1. TaAl2 (P6222, hexagonal): PET-OMat-S (machine-learned potential) E_f -0.08 eV per atom
2. NbZrS2Te2 (P-6m2, hexagonal): optB88-vdW E_f -0.95 eV per atom
3. Hf2CSn MAX phase: PET-OMAD-S (machine-learned potential) E_f -0.85 eV per atom
4. NbTiAlC (P-6m2, hexagonal): DFT (LDA) (remark: doubtful: it includes the strain energy of another functional's geometry) E_f -0.72 eV per atom